r²SCAN predicts that B₄VW₃ (#25) has a real relative permittivity (n² − k²) at 633 nm of -3.0 and an absorptive part ε2 of the complex permittivity for 633 nm light of 20.
HSE06 predicts that Ag₂Na₃O₆Sb (#12) has a magnitude of the largest Ag magnetic moment within atomic spheres of 0.46 Bohr magnetons and a magnitude of the largest O magnetic moment within atomic spheres of 0.23 Bohr magnetons.
r²SCAN predicts that BGaMg₂O₅ (#55) has an average Bader volume per Mg atom of 4.5 Å³, an average Bader volume per Ga atom of 7.1 Å³, an average Bader volume per B atom of 1.5 Å³ and an average Bader volume per O atom of 13.3 Å³.
r²SCAN predicts that C₃La₃W (#63) has a modulus of rigidity of 44.0 GPa, a Young's modulus E of 114 GPa, a Poisson ratio of 0.30, a mass per unit volume of 7.48 g cm⁻³, a K of 93.8 GPa and a universal anisotropy factor AU of 0.25.
r²SCAN predicts that Ca2LaRuC4 (C2/m) has a C–C nearest-neighbor distance of 1.30 Å, a closest Ru–C contact distance of 2.00 Å, a closest Ca–C contact distance of 2.52 Å and a closest La–C contact distance of 2.85 Å.
r²SCAN gives Si2N3H (Cmc21) a closest N–H contact distance of 1.02 Å and a closest Si–N contact distance of 1.72 Å.
r2SCAN+rVV10 shifted to the HSE06 gap gives Na4Sr3As4 (Immm) an index of refraction for a-polarized light (589 nm) of 3.22, a refractive index along the b axis at 589 nm of 3.35 and a real part of the refractive index for E ∥ c at 589 nm of 2.92.
r²SCAN predicts that HfMnMo (#74) has a Mo–Mo nearest-neighbor distance of 2.55 Å, a closest Mo–Mn contact distance of 2.60 Å and a closest Hf–Mn contact distance of 3.02 Å.